Simulation summary

At the r²SCAN on HSE06 geometries level, C in an interstitial position in m-ZrO2 (charge +3, spin 1/2, about C1 symmetry, nucleus: Zr with 7 O at 2.02 to 2.37 Å, 4.56 Å from the atom with the most spin) (remark: this charge is never the stable one; the isotropic part is numerically unsure by about 3 MHz; the isotropic part lacks core polarization; in a test radical the isotropic part was over 25% off the all-electron value) shows an isotropic ⁹¹Zr HFCC of -7.47 MHz.

According to HSE06, Si at the Hf position in HfZrO4 (Pc) (polar orthorhombic phase, Hf and Zr in alternate (001) planes, charge -1, spin 1/2, about C1 symmetry, nucleus: Zr with 7 O at 2.09 to 2.29 Å, 3.34 Å from the atom with the most spin) (remark: the isotropic part is numerically unsure by about 3 MHz; the isotropic part lacks core polarization) has an isotropic ⁹¹Zr HFCC of -6.37 MHz.